Computed values

[HSE06 ΔSCF on r²SCAN geometries] low-density amorphous InGaZnO4 (5.53 g/cm³), metal with a share of the trapped electrons at interstitial H (charge -1; with two electrons trapped on metals) (remark: not checked against measurements; a learned potential made the glass; without the cell's charged background, about 0.2 eV higher per unit of positive charge; some sites may ionize in a larger cell; most sites include a lasting rearrangement of the glass; most sites are probably less stable than at charge +1): mean Ga 2p core-level binding-energy shift over 7 Ga sites (relative to the Ga mean in the defect-free film) = -0.31 eV, min. ΔBE(Ga 2p) (7 Ga sites, vs. mean Ga BE of the defect-free film) = -0.83 eV, Ga 2p core-level binding energy shift relative to the Ga average in the defect-free film (maximum over 7 sites where the atom is Ga) = 0.33 eV